crystal & symmetry & system & method & remark & result \\
\hline
anti-CdI2-type dititanium monoxide & - & - & PBEsol+DMFT & - & largest persistent d-electron local moment in the paramagnet 0.076 Bohr magnetons; largest instantaneous d-shell moment m$_{inst}$ 1.575 Bohr magnetons; quasiparticle mass enhancement 1/Z 1.219 \\
TaV$_{2}$N$_{3}$ & #123 & in the TaNb$_{2}$N$_{3}$ lattice & PBEsol+DMFT & - & largest persistent d-electron local moment in the paramagnet 0.511 Bohr magnetons; largest instantaneous d-shell moment m$_{inst}$ 1.829 Bohr magnetons; quasiparticle mass enhancement 1/Z 1.488 \\
FeGa$_{2}$ & #225 & - & PBEsol+DMFT & not the ground state & largest persistent d-electron local moment in the paramagnet 0.964 Bohr magnetons; largest instantaneous d-shell moment m$_{inst}$ 1.903 Bohr magnetons; quasiparticle mass enhancement 1/Z 2.303 \\
WC-type NbN & P-6m2 & at 2.5 GPa & PBEsol+DMFT & - & largest persistent d-electron local moment in the paramagnet 0.059 Bohr magnetons; largest instantaneous d-shell moment m$_{inst}$ 1.567 Bohr magnetons \\
cubic Laves phase HfNi$_{2}$ & - & - & PBEsol+DMFT & - & largest persistent d-electron local moment in the paramagnet 0.033 Bohr magnetons; largest instantaneous d-shell moment m$_{inst}$ 1.050 Bohr magnetons; quasiparticle mass enhancement 1/Z 1.200 \\
CaMn2Sb2 & P21/m & on the lattice of CaMn2Bi2 & PBEsol+DMFT & - & largest persistent d-electron local moment in the paramagnet 3.627 Bohr magnetons; largest instantaneous d-shell moment m$_{inst}$ 3.758 Bohr magnetons \\
Tl$_{3}$NbS$_{4}$ & #217 & - & PBEsol+DMFT & - & largest persistent d-electron local moment in the paramagnet 0.032 Bohr magnetons; largest instantaneous d-shell moment m$_{inst}$ 1.653 Bohr magnetons \\
layered lithium niobite & - & biaxially strained by +2% in the (10$\bar{1}$0) plane, cell otherwise fixed & PBEsol+DMFT & - & largest persistent d-electron local moment in the paramagnet 0.046 Bohr magnetons; largest instantaneous d-shell moment m$_{inst}$ 1.513 Bohr magnetons \\
BaRu2S4O2 & C2 & - & PBEsol+DMFT & - & largest persistent d-electron local moment in the paramagnet 0.107 Bohr magnetons; largest instantaneous d-shell moment m$_{inst}$ 1.590 Bohr magnetons \\
ordered Co$_{2}$Hf$_{0.5}$Zr$_{0.5}$Ge$_{2}$ & #65 & - & PBEsol+DMFT & - & largest persistent d-electron local moment in the paramagnet 0.186 Bohr magnetons; largest instantaneous d-shell moment m$_{inst}$ 1.389 Bohr magnetons; quasiparticle mass enhancement 1/Z 1.319 \\
Sc$_{2}$TiSnN & #123 & - & PBEsol+DMFT & - & largest persistent d-electron local moment in the paramagnet 0.517 Bohr magnetons; largest instantaneous d-shell moment m$_{inst}$ 1.642 Bohr magnetons; quasiparticle mass enhancement 1/Z 1.406 \\
PtNi$_{2}$Cu$_{3}$ & #187 & - & PBEsol+DMFT & - & largest persistent d-electron local moment in the paramagnet 0.349 Bohr magnetons; largest instantaneous d-shell moment m$_{inst}$ 1.027 Bohr magnetons; quasiparticle mass enhancement 1/Z 2.093 \\
MgVO$_{3}$ & #63 & (100)-plane biaxial strain: +0.8% & PBEsol+DMFT & - & largest persistent d-electron local moment in the paramagnet 1.012 Bohr magnetons; largest instantaneous d-shell moment m$_{inst}$ 1.586 Bohr magnetons \\
Pd$_{3}$In$_{2}$Ge & #191 & - & PBEsol+DMFT & - & largest persistent d-electron local moment in the paramagnet 0.018 Bohr magnetons; largest instantaneous d-shell moment m$_{inst}$ 0.716 Bohr magnetons; quasiparticle mass enhancement 1/Z 1.023 \\
Co$_{3}$PdMn$_{4}$ & #229 & in the Co$_{3}$NiMn$_{4}$ lattice & PBEsol+DMFT & - & largest persistent d-electron local moment in the paramagnet 3.402 Bohr magnetons; largest instantaneous d-shell moment m$_{inst}$ 3.587 Bohr magnetons \\
Mn$_{3}$Ge & #139 & (100)-plane biaxial strain: +1% & PBEsol+DMFT & not the ground state & largest persistent d-electron local moment in the paramagnet 2.021 Bohr magnetons; largest instantaneous d-shell moment m$_{inst}$ 2.637 Bohr magnetons \\
FeCo$_{3}$Pt$_{2}$ & #10 & - & PBEsol+DMFT & - & largest persistent d-electron local moment in the paramagnet 2.430 Bohr magnetons; largest instantaneous d-shell moment m$_{inst}$ 2.718 Bohr magnetons \\
MnRh$_{2}$Al$_{3}$ & #123 & (001)-plane biaxial strain: +0.75% & PBEsol+DMFT & - & largest persistent d-electron local moment in the paramagnet 2.425 Bohr magnetons; largest instantaneous d-shell moment m$_{inst}$ 2.874 Bohr magnetons \\
TaNb2Cr2Mo & Cmmm & -2.4% biaxial strain in the (010) plane & PBEsol+DMFT & - & largest persistent d-electron local moment in the paramagnet 0.225 Bohr magnetons; largest instantaneous d-shell moment m$_{inst}$ 2.003 Bohr magnetons; quasiparticle mass enhancement 1/Z 1.180 \\
LiHfPdGa & #216 & - & PBEsol+DMFT & - & largest persistent d-electron local moment in the paramagnet 0.000 Bohr magnetons; largest instantaneous d-shell moment m$_{inst}$ 0.843 Bohr magnetons \\
TiZn$_{2}$Si & #12 & - & PBEsol+DMFT & - & largest persistent d-electron local moment in the paramagnet 0.106 Bohr magnetons; largest instantaneous d-shell moment m$_{inst}$ 1.694 Bohr magnetons; quasiparticle mass enhancement 1/Z 1.140 \\
ordered W$_{0.5}$Mo$_{0.5}$PtAl$_{2}$ & #47 & - & PBEsol+DMFT & - & largest persistent d-electron local moment in the paramagnet 0.283 Bohr magnetons; largest instantaneous d-shell moment m$_{inst}$ 1.732 Bohr magnetons; quasiparticle mass enhancement 1/Z 1.088 \\
VRuRhZn & #216 & - & PBEsol+DMFT & - & largest persistent d-electron local moment in the paramagnet 0.073 Bohr magnetons; largest instantaneous d-shell moment m$_{inst}$ 1.769 Bohr magnetons; quasiparticle mass enhancement 1/Z 1.208 \\
ZrNbAlGa₃ & R3m & - & PBEsol+DMFT & - & largest persistent d-electron local moment in the paramagnet 0.091 Bohr magnetons; largest instantaneous d-shell moment m$_{inst}$ 1.737 Bohr magnetons; quasiparticle mass enhancement 1/Z 1.042 \\
Pd$_{7}$Ga & #225 & in the Pd$_{7}$Sn lattice & PBEsol+DMFT & - & largest persistent d-electron local moment in the paramagnet 0.093 Bohr magnetons; largest instantaneous d-shell moment m$_{inst}$ 0.720 Bohr magnetons; quasiparticle mass enhancement 1/Z 1.190 \\
TiAg$_{3}$ & #194 & (0001)-plane biaxial strain: +1% & PBEsol+DMFT & - & largest persistent d-electron local moment in the paramagnet 0.885 Bohr magnetons; largest instantaneous d-shell moment m$_{inst}$ 1.864 Bohr magnetons; quasiparticle mass enhancement 1/Z 1.678 \\
MnPb$_{2}$ & #140 & +1.5% shear, axes [110] and [001] & PBEsol+DMFT & - & largest persistent d-electron local moment in the paramagnet 3.616 Bohr magnetons; largest instantaneous d-shell moment m$_{inst}$ 3.735 Bohr magnetons \\
BaRuGa₃ & I4mm & - & PBEsol+DMFT & - & largest persistent d-electron local moment in the paramagnet 0.099 Bohr magnetons; largest instantaneous d-shell moment m$_{inst}$ 1.442 Bohr magnetons; quasiparticle mass enhancement 1/Z 1.051 \\
CoPt$_{3}$O$_{6}$ & #65 & under 2 GPa pressure & PBEsol+DMFT & not the ground state & largest persistent d-electron local moment in the paramagnet 2.909 Bohr magnetons; largest instantaneous d-shell moment m$_{inst}$ 2.928 Bohr magnetons \\
ordered MnAlSi$_{0.5}$Ge$_{0.5}$ & #74 & - & PBEsol+DMFT & - & largest persistent d-electron local moment in the paramagnet 1.946 Bohr magnetons; largest instantaneous d-shell moment m$_{inst}$ 2.572 Bohr magnetons \\
MnPtCl$_{6}$ & #148 & - & PBEsol+DMFT & - & largest persistent d-electron local moment in the paramagnet 4.838 Bohr magnetons; largest instantaneous d-shell moment m$_{inst}$ 4.855 Bohr magnetons \\
CaCo2As2 & P-3m1 & - & PBEsol+DMFT & - & largest persistent d-electron local moment in the paramagnet 0.247 Bohr magnetons; largest instantaneous d-shell moment m$_{inst}$ 1.447 Bohr magnetons; quasiparticle mass enhancement 1/Z 1.445 \\